{"compound": "Tl(NH3)2Cl", "space_group": "C2/c", "method": "DFT-HSE06", "theoretical bandgap energy [eV]": 4.38}
{"compound": "LiTaSe3", "space_group": "C2", "method": "DFT-r2SCAN", "theoretical bandgap energy [eV]": 0.73}
{"compound": "TlHoGeCl6", "space_group": "P312", "method": "DFT-HSE06", "remark": "4f levels left out", "theoretical bandgap energy [eV]": 4.57}
{"compound": "Ba8Pd5Pt", "space_group": "I-4", "method": "DFT-r2SCAN", "theoretical bandgap energy [eV]": 0.00}
{"compound": "Ca5Si2As6", "space_group": "Pbam", "method": "DFT-r2SCAN", "theoretical bandgap energy [eV]": 0.46}
{"compound": "Cs2OsOCl5", "space_group": "I4mm", "method": "DFT-HSE06", "theoretical bandgap energy [eV]": 1.93}
{"compound": "Li4Ca3Cr2N6", "space_group": "C2/m", "method": "DFT-HSE06", "theoretical bandgap energy [eV]": 1.21}
{"compound": "PdAs2", "space_group": "C2/c", "method": "DFT-HSE06", "theoretical bandgap energy [eV]": 0.78}
{"compound": "Th2Os2Ge2C", "space_group": "C2/m", "method": "DFT-HSE06", "theoretical bandgap energy [eV]": 0.00}
{"compound": "Rb4U3O10", "space_group": "Cmmm", "method": "DFT-HSE06", "theoretical bandgap energy [eV]": 2.82}
{"compound": "Ca3Ni3In", "space_group": "Cmcm", "method": "DFT-r2SCAN", "theoretical bandgap energy [eV]": 0.00}
{"compound": "Sr2Pt3ZnAl4", "space_group": "P-4m2", "method": "DFT-r2SCAN", "theoretical bandgap energy [eV]": 0.00}
{"compound": "YBiO2S", "space_group": "P21/m", "method": "DFT-HSE06", "theoretical bandgap energy [eV]": 2.99}
{"compound": "Cs2PbPuSe4", "space_group": "P2/m", "method": "DFT-HSE06", "theoretical bandgap energy [eV]": 0.77}
{"compound": "Pt8Si", "space_group": "I4/mmm", "method": "DFT-r2SCAN", "theoretical bandgap energy [eV]": 0.00}
{"compound": "K3Sc3TcO8", "space_group": "R-3m", "method": "DFT-HSE06", "theoretical bandgap energy [eV]": 3.36}
{"compound": "Tl3PaS4", "space_group": "Cmmm", "method": "DFT-HSE06", "theoretical bandgap energy [eV]": 1.08}
{"compound": "Y2Ni3AgGe4", "space_group": "P-4m2", "method": "DFT-r2SCAN", "theoretical bandgap energy [eV]": 0.00}
{"compound": "CoSc6Br10", "space_group": "P-1", "method": "r²SCAN+rVV10", "theoretical bandgap energy [eV]": 0.44}
{"compound": "Sr3CoRu2O9", "space_group": "P-3m1", "method": "DFT-HSE06", "theoretical bandgap energy [eV]": 1.56}
{"compound": "RbPb3Cl7", "space_group": "C2/m", "method": "DFT-HSE06", "theoretical bandgap energy [eV]": 4.05}
{"compound": "MoRu", "space_group": "Cmmm", "method": "DFT-r2SCAN", "theoretical bandgap energy [eV]": 0.00, "measured": "Mo0.5Ru0.5 (alloy): band gap 0 eV (a metal, no gap)"}
{"compound": "CsCd4P3", "space_group": "P4/mmm", "method": "DFT-HSE06", "theoretical bandgap energy [eV]": 1.20}
{"compound": "C10H24CuN4O14", "space_group": "P-1", "method": "r²SCAN+rVV10", "theoretical bandgap energy [eV]": 1.64}